First-principles data

| Crystal | Space group | Case | Theory | Volume [Å³/atom] |
|---|---|---|---|---|
| trigonal BGaP₂ | P3m1 | biaxial ε∥ = -3%, (0001) plane | revTPSS | 14.9 |
| cubic CuLaPdY | F4̄3m | - | r2SCAN | 22.9 |